Simulation summary

* NH₂-functionalized α-cristobalite SiO₂(101) (4.9 groups nm⁻²), butanethiol adsorbed, surface cell area 1.63 nm²: transition-state theory on r²SCAN+rVV10 (remark: not checked against measurements; the slab has a lower form; the surface is metastable, as it has a lower form) Arrhenius activation energy of molecular desorption (250 °C) 0.54 eV, log10 of the prefactor of molecular desorption in s⁻¹ (250 °C) 17.1, log10 of the rate constant of molecular desorption in s⁻¹ (150 °C) 10.6, log10 of the rate constant of molecular desorption in s⁻¹ (250 °C) 11.8, log10 of the rate constant of molecular desorption in s⁻¹ (350 °C) 12.7